Computed values

* Mo2Si3C5 [R3m]: vdW-DF3-opt1 volume 11.4 Å³/atom
* SnBr2I2 [C2/c, monoclinic], at 4.5 GPa: HSE06+D3(BJ) calculated band gap 2.41 eV